First-principles data

HSE06 on r²SCAN geometries gives an O atom (neighbours Ga at 1.85 Å (which has 4 O), Zn at 1.92 Å (4 O), In at 2.09 Å (4 O); 2.61 Å from the defect) at an O vacancy (charge +1; the missing O was bonded to 2 In and 2 Zn; nearest metals Zn at 1.9 Å, In at 2.2 Å, In at 2.3 Å, Zn at 2.5 Å and Zn at 3.2 Å) in amorphous InGaZnO4 (cooled at 270 K/ps) (remark: not checked against measurements; a learned potential made the glass; this form is never the stable one in HSE06) an isotropic hyperfine interaction constant of the ¹⁷O nucleus of -90.0 MHz, a principal ¹⁷O hyperfine coupling constant of smallest magnitude of -82.0 MHz, a ¹⁷O hyperfine coupling A$_{yy}$ (intermediate-magnitude principal value) of -83.0 MHz and a largest-magnitude principal value of the ¹⁷O hyperfine tensor of -105 MHz. CCSD(T)//ωB97X-D3(BJ) gives the gas-phase dissociative ionization e⁻ + FeBr2(CO) → FeBr2⁺ + CO + 2 e⁻ (remark: not checked against measurements) a thermochemical onset at 0 K of 10.28 eV. r²SCAN+rVV10 predicts that the reaction [C6H13S]* + HfCl4 → Cl* + [C6H13S]HfCl3 at a full inhibitor layer of hexanethiol (bound by HexSH → C6H13S* + ½ H2; 6.1 per nm²) on bare W(110) slab (in-plane cell area 1.48 nm²) (remark: not checked against measurements) has an E(separated products) − E(separated reactants) of 2.51 eV. B2GP-PLYP-D3(BJ)//ωB97X-D3(BJ) predicts that the gas-phase dissociative ionization e⁻ + MgMe(OH) → Mg(OH) + CH3⁺ + 2 e⁻ (remark: not checked against measurements) has a thermochemical onset at 0 K of 12.42 eV. r2SCAN gives an aluminum interstitial (Al$_\text{i}$) in Al$_{3}$Pd$_{2}$ [P$\bar{3}$m1] (remark: not checked against measurements) a ΔV$_{m}$ (c axis) of 2.2 Å3, a Vineyard prefactor of the jump rate, c-axis hop of 1.4 THz and an unstable-mode frequency (magnitude) at the saddle point for diffusion along [001] of 3.1 THz. rev-vdW-DF2//r²SCAN+rVV10 gives the reaction CH3* → CH3(g) (desorption of a radical) at a surface Ga atom on otherwise hydrogen-covered GaN(0001) surface (H adatoms at 0.75 per surface atom, one of them on an adjacent Ga, 1.05 nm² cell) (remark: not checked against measurements) an energy cost of desorption of 3.34 eV. ωB97X-D3(BJ) predicts that the reactant complex (RC) for the ligand-exchange reaction ScCl$_{3}$ + SiH(CH$_{3}$)$_{3}$ → ScHCl$_{2}$ + SiCl(CH$_{3}$)$_{3}$ in the gas phase (2S+1 = 1) has a distance between the Si and Cl atoms that become bonded in the reaction of 3.82 Å and a MBO of the Si–Cl bond that forms in the reaction of 0.00. scalar-relativistic PBE0 predicts that an isolated pair of neutral Tc and Hf atoms (lowest electronic state found, classical scattering by the repulsive part of the potential, by centre-of-mass energy) (remark: not checked against measurements) has a transport cross-section σ$_{tr}$ at E = 100 eV of 4.58 Å², a transport cross-section σ$_{tr}$ at E = 300 eV of 3.13 Å², a transport cross-section σ$_{tr}$ at E = 1000 eV of 1.88 Å² and a transport cross-section σ$_{tr}$ at E = 3000 eV of 1.06 Å².